At the transition-state theory on rev-vdW-DF2//r2SCAN+rVV10 level, the reaction H* + H* → H2(g) (recombinative desorption) at the two atoms of one dimer (Ge-H and Si-H) on H-covered Ge(001)-2×1 (2.56 nm² cell) (remark: r2SCAN+rVV10 missed its lab check on barriers; a higher saddle may lie on the way; other bonds change too; the surface rearranged as it relaxed) shows a base-10 logarithm of the barrier-crossing rate constant in s⁻¹ at 300 °C of -3.1, a base-10 logarithm of the barrier-crossing rate constant in s⁻¹ at 400 °C of -0.6 and a base-10 logarithm of the barrier-crossing rate constant in s⁻¹ at 500 °C of 1.2. According to transition-state theory on RPBE//r2SCAN+rVV10, the reaction H* + H* → H2(g) (recombinative desorption) at neighbouring atoms of two dimers in one row (Ge-H and Ge-H) on Ge(001)-(2×1):H at an in-plane strain of −3.0% (in-plane supercell area 2.41 nm²) (remark: r2SCAN+rVV10 missed its lab check on barriers) has a base-10 logarithm of the barrier-crossing rate constant in s⁻¹ at 300 °C of 3.1, a base-10 logarithm of the barrier-crossing rate constant in s⁻¹ at 400 °C of 4.8 and a base-10 logarithm of the barrier-crossing rate constant in s⁻¹ at 500 °C of 6.1. At the transition-state theory on ωB97M-V//r2SCAN+rVV10 level, the reaction O-H* + O-SiHCl2* → (O)2SiHCl* + HCl (later ligand exchange; following O-H* + SiHCl3 → O-SiHCl2* + HCl; the grafted Si is bonded to one O of the surface) on amorphous SiO$_{2}$ with 4.1×10¹⁴ OH/cm² (in-plane supercell area 1.45 nm²) (remark: r2SCAN+rVV10 missed its lab check on barriers; one patch of a glass that a learned potential made) shows a base-10 logarithm of the barrier-crossing rate constant in s⁻¹ at 100 °C of -2.9, a base-10 logarithm of the barrier-crossing rate constant in s⁻¹ at 200 °C of 0.1, a base-10 logarithm of the barrier-crossing rate constant in s⁻¹ at 300 °C of 2.1 and a base-10 logarithm of the barrier-crossing rate constant in s⁻¹ at 400 °C of 3.5. According to transition-state theory on r2SCAN+rVV10, the reaction N-H* + N-Hf(NH2)3* → (N)2Hf(NH2)2* + NH3 (condensation; following N-H* + HfCl4 → N-HfCl3* + HCl and then N-HfCl3* + NH3 → N-HfCl2(NH2)* + HCl and then N-HfCl2(NH2)* + NH3 → N-HfCl(NH2)2* + HCl and then N-HfCl(NH2)2* + NH3 → N-Hf(NH2)3* + HCl; the grafted Hf is bonded to one N and two NH2 of the surface) on β-Si$_{3}$N$_{4}$(0001) bearing 6.0 NH$_{2}$ groups and 6.0 NH groups per nm² (in-plane supercell area 1.50 nm²) (remark: not checked against measurements) has a base-10 logarithm of the barrier-crossing rate constant in s⁻¹ at 100 °C of 10.5, a base-10 logarithm of the barrier-crossing rate constant in s⁻¹ at 200 °C of 11.0, a base-10 logarithm of the barrier-crossing rate constant in s⁻¹ at 300 °C of 11.4 and a base-10 logarithm of the barrier-crossing rate constant in s⁻¹ at 400 °C of 11.6. According to transition-state theory on HSE06-D3(BJ)//r2SCAN+rVV10, the reaction Sn (second layer) + Si (top layer) → Sn (top layer) + Si (second layer) (direct exchange between the top two layers; the two bonded atoms swap places directly, with no adatom or vacancy to help) on Si(001)-(2×1):Cl at an in-plane strain of −3.0% (in-plane supercell area 2.22 nm²) (remark: not checked against measurements) has a base-10 logarithm of the barrier-crossing rate constant in s⁻¹ at 400 °C of -5.4, a base-10 logarithm of the barrier-crossing rate constant in s⁻¹ at 600 °C of -1.1, a base-10 logarithm of the barrier-crossing rate constant in s⁻¹ at 800 °C of 1.7 and a base-10 logarithm of the barrier-crossing rate constant in s⁻¹ at 1000 °C of 3.6. According to transition-state theory on r2SCAN+rVV10, the reaction SnCl2(g) + H* → SnHCl2* (insertion in a surface bond) at a surface Si atom on H-covered Si(001)-2×1 (2.36 nm² cell) (remark: not checked against measurements) has a decadic logarithm of the unimolecular rate constant (s⁻¹) for reaction of the adsorbed complex at 800 °C of 6.0 and a decadic logarithm of the unimolecular rate constant (s⁻¹) for reaction of the adsorbed complex at 1000 °C of 7.1. According to transition-state theory on rev-vdW-DF2//r2SCAN+rVV10, the reaction O-H* + MoO2Cl2 → O-MoO2Cl* + HCl (first ligand exchange) on hydroxylated monoclinic ZrO2(-111), with 4.5 bridging OH per nm² (1.33 nm² cell) (remark: r2SCAN+rVV10 missed its lab check on barriers) has a log k (base 10, s⁻¹) referenced to the adsorbed state, T = 100 °C of 7.6, a log k (base 10, s⁻¹) referenced to the adsorbed state, T = 200 °C of 8.6, a log k (base 10, s⁻¹) referenced to the adsorbed state, T = 300 °C of 9.3 and a log k (base 10, s⁻¹) referenced to the adsorbed state, T = 400 °C of 9.8. At the transition-state theory on HSE06-D3(BJ)//r2SCAN+rVV10 level, the reaction H* + H* → H2(g) (recombinative desorption) at the two atoms of one dimer (Ga-H and As-H) on otherwise clean GaAs(001)-c(4×4)α (for the centre dimer of a block in a cell of 1.28 nm²) (remark: r2SCAN+rVV10 missed its lab check on barriers; the surface rearranged as it relaxed) shows a base-10 logarithm of the barrier-crossing rate constant in s⁻¹ at 400 °C of 3.2, a base-10 logarithm of the barrier-crossing rate constant in s⁻¹ at 550 °C of 5.0 and a base-10 logarithm of the barrier-crossing rate constant in s⁻¹ at 700 °C of 6.3. At the transition-state theory on rev-vdW-DF2//r2SCAN+rVV10 level, the reaction Br* + H* → HBr(g) (recombinative desorption) at an atom of a step's edge and a top atom bonded to it (Si-Br and C-H) on stepped 4H-SiC(000$\bar{1}$) surface with bilayer steps, H-terminated except at the reaction site (in-plane supercell area 2.62 nm²) (remark: r2SCAN+rVV10 missed its lab check on barriers; the products lie above the transition state; the saddle may be that of another motion) shows a base-10 logarithm of the barrier-crossing rate constant in s⁻¹ at 1100 °C of 2.6, a base-10 logarithm of the barrier-crossing rate constant in s⁻¹ at 1350 °C of 4.6 and a base-10 logarithm of the barrier-crossing rate constant in s⁻¹ at 1600 °C of 6.0. At the transition-state theory on r2SCAN+rVV10 level, the reaction W(CO)6 → W(CO)5* + CO* (dissociative adsorption) on bare Mo(110) facet (in-plane supercell area 1.12 nm²) (remark: this method missed its lab check on barriers) shows a log k (base 10, s⁻¹) referenced to the adsorbed state, T = 100 °C of 11.6, a log k (base 10, s⁻¹) referenced to the adsorbed state, T = 200 °C of 11.8, a log k (base 10, s⁻¹) referenced to the adsorbed state, T = 300 °C of 11.9 and a log k (base 10, s⁻¹) referenced to the adsorbed state, T = 400 °C of 12.0. At the transition-state theory on rev-vdW-DF2//r2SCAN+rVV10 level, the reaction NH2* → NH* + H* (decomposition of an adsorbed fragment; the group's H moves to a surface N atom that is three or more bonds from its site, and its N atom bonds to a surface Al atom that is two bonds from its site) at two bonded surface atoms (Al-NH2 and N-H) on otherwise clean AlN(11-20) (A$_{cell}$ = 1.07 nm²) (remark: r2SCAN+rVV10 missed its lab check on barriers) shows a common logarithm of the barrier-crossing rate coefficient in s⁻¹ at 1100 °C of 6.8, a common logarithm of the barrier-crossing rate coefficient in s⁻¹ at 1350 °C of 7.7 and a common logarithm of the barrier-crossing rate coefficient in s⁻¹ at 1600 °C of 8.4.